Computed values

| Crystal | Case | Functional | Remark | Result |
|---|---|---|---|---|
| non-crystalline Al2O3 carrying 7.2 OH per nm² of surface | surface O atom (bonded to H and 2 Al; donating an H bond to O; 2.5 Å below the adsorbate-free surface's top heavy atom) beside intact adsorbed BH3, at a coverage of 0.90/nm² | r2SCAN ΔSCF on r2SCAN+rVV10 geometries | its lab check passed, but had no case like this; one small patch, and a learned potential made the glass; the surface is metastable, as it has a lower form; a bond of the surface opens | binding energy Eb of the oxygen 1s level with respect to the vacuum level of the surface without adsorbates (calibrated to one measured line) 538.07 eV; O 1s core-level shift with respect to the substrate line 2.04 eV; initial-state contribution to the O 1s core-level shift relative to the substrate peak 1.44 eV; O 1s final-state shift vs. the substrate line 0.60 eV |
| gas-phase oxidative addition CuCp + Si2H6 → Cu(SiH3)2Cp | - | ωB97X-D3(BJ) | the bond is only partly broken in the product | silicon–silicon distance for the ruptured bond in the reaction product 2.68 Å; product Mayer bond order (MBO) for the broken Si–Si bond 0.37; length of the new copper–silicon bond in the reaction product 2.26 Å; MBO(Cu–Si) for the new bond in the product 0.67; Hirshfeld charge of the copper atom in the product 0.37 e |